DFT results

* CoNi (C2/m): RPA@PBEsol (remark: doubtful: it includes the strain energy of another functional's geometry) energy relative to the P4/nmm phase 11.10 meV atom⁻¹
* FeAlGe (I4mm): TPSS (remark: doubtful: it includes the strain energy of another functional's geometry) energy relative to the P4/nmm phase 39.73 meV atom⁻¹
* PbO (P6<sub>3</sub>mc): r2SCAN+rVV10 energy relative to the P4/nmm phase 247.7 meV atom⁻¹